{"compound": "GaAl3N4", "space_group": "Cm", "method": "HSE06 with spin-orbit coupling where it matters, at 300 K", "conduction-band DOS effective mass from HSE06 [mₑ]": 0.29}
{"compound": "Na2Sb3Te6", "space_group": "C2/m", "method": "r2SCAN+rVV10", "calculated energy band gap [eV]": 0.0}
{"compound": "AlTlSiO4", "space_group": "P21/c", "method": "r2SCAN+rVV10", "ΔEf [eV per atom]": -2.7}
{"compound": "B1 RbI", "system": "(311) surface", "method": "DFT (r2SCAN)", "surface energy γ [J/m^2]": 0.2}
{"compound": "Ru5Ni", "space_group": "Amm2", "method": "DFT (r2SCAN)", "magnetic moment [Bohr magnetons per atom]": 0.0}
{"compound": "pyrochlore Ti2Tb2O7", "system": "(111) surface", "method": "DFT (r2SCAN)", "remark": "may be polar", "surface energy γ [J/m^2]": 1.4}
{"compound": "Au2Co13", "space_group": "P-1", "method": "DFT (r2SCAN)", "lowest E_f (antisite pair) [eV]": -0.11}
{"compound": "TaBa2O5", "space_group": "Pnma", "method": "DFT (r2SCAN)", "mean atomic volume [A^3/atom]": 16}
{"compound": "YPr7Cs24O24", "space_group": "Cm", "system": "(31-2) surface", "method": "DFT (r2SCAN)", "surface energy γ [J/m^2]": 0.2}
{"compound": "CuSeCN", "space_group": "R3m", "method": "DFT (r2SCAN)", "modulus of rigidity [GPa]": 14, "elastic modulus (E) [GPa]": 38}
{"compound": "AlGaAg2O4", "space_group": "P2/c", "system": "elements: metals", "method": "DFT (r2SCAN)", "lowest E_f (antisite pair) [eV]": 0.00}
{"compound": "Ga8AsP7", "space_group": "F-43m", "method": "hybrid DFT (HSE06)", "ΔEf [eV per atom]": -0.5}